DFT (r2SCAN) predicts that an O atom (bonded to 4 In; 3.25 Å from the defect) at an O vacancy holding one H (charge +1; as H on metal; the missing O was bonded to 3 In; nearest metals In at 2.2 Å, In at 2.2 Å, In at 2.3 Å, In at 3.8 Å and In at 3.8 Å) in amorphous In2O3 (remark: such values missed their lab check; a learned potential made the glass) has a ¹⁷O C_Q of 3.41 MHz and an EFG tensor asymmetry of 0.46.
DFT (PBEsol) predicts that an As_Si substitutional defect at the Σ5 (310)[001] symmetric tilt GB in CoSi2 (fluorite) (0.89 nm² per solute atom) (remark: not checked against measurements; the fracture surfaces are metastable) has a Rice-Wang change in cleavage work per impurity atom (negative when embrittling), impurity at its minimum-energy site on either cleaved surface of -1.13 eV.
transition-state theory on r2SCAN+rVV10 predicts that the reaction Si-H* + Hf(NEtMe)4 → Si-NEtMe* + HfH(NEtMe)3 (Hf(NEtMe)4 = tetrakis(ethylmethylamido)hafnium) on H-passivated Si(100)-2×1 with each dimer atom bonded to one H (1.18 nm² slab cell, gas phase at 10 Pa) (remark: this method missed its lab check on sticking probabilities; a higher saddle may lie on the way; an unconfirmed saddle; crowded by its periodic images; from a constrained structure, not a true saddle; with estimated vibrations) has a log10 of the prefactor of the reaction from the adsorbed state in s⁻¹ at 250 °C of 11.0 and a log10 of the rate constant from the adsorbed state in s⁻¹ at 250 °C of 1.1.
transition-state theory on r2SCAN+rVV10 gives the reaction WF6 → WF5* + F* on Co (0001), bare (0.84 nm² slab cell, gas phase at 10 Pa) (remark: this method missed its lab check on sticking probabilities; a higher saddle may lie on the way; the product can fall back, so it assumes a further step that takes 1 s) a log₁₀ of the net reaction rate per surface site (s⁻¹) at 150 °C, side reactions ignored of 1.8, a log₁₀ of the net reaction rate per surface site (s⁻¹) at 250 °C, side reactions ignored of -1.0, a log₁₀ of the net reaction rate per surface site (s⁻¹) at 350 °C, side reactions ignored of -2.9 and a log₁₀ of the net reaction rate per surface site (s⁻¹) at 450 °C, side reactions ignored of -4.3.
HSE06 + Boltzmann transport with a constant mean free path gives Ni3Ca2Ge2 (space group Pmma) (r2SCAN-optimized geometry with lattice parameters b < c < a) (remark: not checked against measurements) a Δρ⊥/ρ0 (orbital, averaged over three axes, Bλ = 100 T·nm) of 2.4 %, a Δρ⊥/ρ0 (orbital, averaged over three axes, Bλ = 1000 T·nm) of 59 %, an orbital Δρ/ρ (B ∥ I, three-axis average, Bℓ = 100 T nm) of 1.2 % and an orbital Δρ/ρ (B ∥ I, three-axis average, Bℓ = 1000 T nm) of 16 %.
r2SCAN on HSE06 geometries gives Ga-site Sn complexed with an O self-interstitial in IGZO (space group P2/m) (Ga and Zn ordered in rows, charge 0, spin 1/2, about C1 symmetry, nucleus: O with 2 Zn at 1.98 Å, 1 O at 2.14 Å, 1 Ga at 2.21 Å and 1 Sn at 2.21 Å, part of the defect, 2.14 Å from the atom with the most spin) (remark: this charge is never the stable one) an e²qQ/h for ¹⁷O of -5.35 MHz and a N↑ − N↓ in the atom's Voronoi cell of 0.378 electrons.
DFT (r2SCAN) predicts that Si-terminated MnP-type IrSi(001) with a flat, clean surface (cut with its top layer 0.79 Å above the next (Si) layer, primitive surface cell) (remark: not checked against measurements) has a proportion of electrons scattered into another band on reflection of 0.16.
ωB97M(2) with measured sublimation enthalpies and rev-vdW-DF2's formation energy of the solid gives the reaction Co(acac)3(g) + Al(C2H5)3(g) → CoAl(s) + 15/2 C2H4(g) + 6 CO(g) + 3 H2(g) (acac: acetylacetonate) (remark: the same calculation in ωB97M-V missed its lab check) a ΔH(298 K) of reaction of 9.73 eV.
CCSD(T)//ωB97X-D3(BJ) gives dissociative electron attachment to gas-phase GeCl3(OH) producing GeCl3⁻ and OH (remark: not checked against measurements) a thermodynamic threshold (T = 0 K) of 0.43 eV.
DD-PBE0 gives the O-site N dopant in amorphous InGaZnO (In/Ga/Zn = 10/1/1) (oxygen position formerly bound to zinc (2.03 Å) and indium (2.13, 2.16, 2.37 Å), electron chemical potential at the CBM, atomic references ½N2 and ½O2) (remark: a learned potential made the glass; not checked against measurements, and a related check on crystals missed; a single hole may be bound too weakly; one site in one model) an E_form, charge state 0 of 4.56 eV.
RPBE//r2SCAN+rVV10 predicts that an inhibitor layer of 1,3-diisopropylimidazol-2-ylidene (bound by IiPr → C9H15N2* + ½ H2) on Mo (110), bare (cell footprint 1.54 nm²) (remark: r2SCAN+rVV10 missed its lab check on layers' densities and losses) has a coverage at saturation, defined by site exhaustion or by further molecules gaining over 2.0 eV less than the first of 1.3 molecules per nm².
HSE06 ΔSCF on r2SCAN+rVV10 geometries predicts that a surface N atom (bonded to 2 H and Si, and to Al of the adsorbate; donating an H bond to N; level with the adsorbate-free surface's top heavy atom) beside intact adsorbed AlEt3 on β-Si3N4(0001) termination carrying 6.0 NH2 + 6.0 NH per nm² (coverage = 0.67/nm2) (remark: its lab check passed, but had no case like this) has a N 1s binding energy (referenced to the vacuum level of the adsorbate-free surface, calibrated to one measured line) of 402.70 eV and an EB(N 1s) − EB(substrate N 1s) of 2.26 eV.
hybrid DFT (HSE06) gives missing oxygen atom in amorphous In-Ga-Zn oxide with In, Ga and Zn in the atomic ratio 2:3:1 (174-atom model no. 6, EF = E_CBM, chemical potential from ½O2) (remark: a learned potential made the glass; not checked against measurements; a lower path may be missing) a combined formation (lowest) and long-range migration energy, E_f + Eb, in the +2 charge state of 3.89 eV.
HSE06 on r2SCAN geometries gives InGaZnO4 in the R3m structure with 11.1% W occupancy of the In positions (dopant density 1.4×10²¹ cm⁻³) (crystalline, Ga and Zn in distinct layers, ordered neutral dopants, lattice constants fixed at pristine r2SCAN values, dopant site symmetry m, SOC neglected) (remark: not checked against measurements; dopant states pin the Fermi level, so the carrier count is an estimate) a magnetic moment per impurity atom of 3 Bohr magnetons, an atom-resolved magnetic moment M(W) of 2.24 Bohr magnetons and a magnetic moment on the ligands of W of -0.02 Bohr magnetons.
RPBE gives OH adsorbed on bare TiN(100) (coverage 0.86 per nm², intact) a shortest bond from adsorbate O to surface Ti of 1.89 Å.
r2SCAN on HSE06 geometries gives Al-site In in alpha-alumina (charge +1, spin 1/2, about C1 symmetry, nucleus: Al with 6 O at 1.85 to 1.97 Å, 3.23 Å from the atom with the most spin) (remark: the isotropic part lacks core polarization) a ²⁷Al isotropic hyperfine coupling constant of -6.80 MHz and a ²⁷Al dipolar hyperfine coupling b (A∥ = a_iso + 2b) of 0.48 MHz.